{"compound": "Au2RuAg", "space_group": "I-4m2, No. 119", "method": "r2SCAN", "minimum optical phonon frequency ω_min at the Γ point (imaginary modes negative) [1/cm]": 104.6}
{"compound": "Cu3SbSe4", "space_group": "P-43m", "method": "r2SCAN", "minimum optical phonon frequency ω_min at the Γ point (imaginary modes negative) [1/cm]": 58.73}
{"compound": "C2F6O3", "space_group": "P-1, No. 2", "system": "at 3 GPa", "method": "PET-OMat-S+D3(BJ) (machine-learned potential)", "minimum optical phonon frequency ω_min at the Γ point (imaginary modes negative) [1/cm]": 54.47}
{"compound": "LaLiSe2", "space_group": "P-3m1, No. 164", "method": "PBEsol", "minimum optical phonon frequency ω_min at the Γ point (imaginary modes negative) [1/cm]": 73.25, "average ε∞": 7.053, "long-wavelength index of refraction (isotropic average)": 2.656}